| Crystal | Space group | System | Functional | Theoretical electronic band gap [eV] |
|---|---|---|---|---|
| Mg5PdIn | P4/mmm | - | HISS | 0.00 |
| In2AlN3 | P-3m1 | external pressure of 9 GPa | DD-r2SCANH | 2.83 |
| Hg2Cd3S4Se | R3m | +3% (0001) biaxial strain | HISS | 1.16 |
| MgRuAl | Pmmm | - | hybrid DFT (HSE06) | 0.00 |
| Zr2CoNi | P21/m | at 8 GPa | WC | 0.00 |
| Zn4SSeTe2 | Cm | [010] axis strained uniaxially by -3% | DFT (r2SCAN) | 0.73 |
| Al2PAsO8 | Cmmm | - | hybrid DFT (HSE06) | 4.14 |
| InAl2P3 | P3m1 | under biaxial strain of +1% in the (0001) plane, other dimensions fixed | revM06 | 3.35 |
| HfLuB4 | Pmmm | constrained to the HfZrB4 lattice | DFT (LDA) | 0.00 |
| orthorhombic Bi2SiO5 | Cmc21 | [100] axis strained uniaxially by -2% | DFT (PBEsol) | 2.55 |
| Al5As2Sb3 | I-4m2 | +1% (001) biaxial strain | r2SCANh | 1.57 |
| PdPtGe | P4/nmm | on the lattice of PdNiGe | MS-PBEl | 0.00 |